Computed values

compound	space group	system	functional	remark	result
HfSiO4	I41/amd	P on Si's site next to a vacancy of O, in its lowest form at each charge	HSE	a charge isn't stable at this strain; not checked against measurements	CTL (+1/-1) referenced to the valence band edge, +2% in-plane biaxial strain on (001) 5.713 eV
Al1 N1	-	antisite Al on the N sublattice (Al(N)), ground-state structure at each charge state q	HSE	it may have changed its form; not checked against measurements	CTL (+1/0) referenced to the valence band edge, +2% in-plane biaxial strain on (001) 3.294 eV
α-quartz SiO2	-	O-site vacancy neighboring a substitutional As impurity at the Si site (V(O)–As(Si)), ground-state structure at each charge state q	HSE	the supercell may bias an open shell's anisotropy; it may have changed its form; not checked against measurements	CTL (0/-1) referenced to the valence band edge, +2% in-plane biaxial strain on (001) 5.328 eV
sinoite (Si2N2O)	-	O-site vacancy (V(O)), ground-state structure at each charge state q	HSE	the supercell may bias an open shell's anisotropy; it may have changed its form; not checked against measurements	CTL (0/-1) referenced to the valence band edge, +2% in-plane biaxial strain on (001) 5.443 eV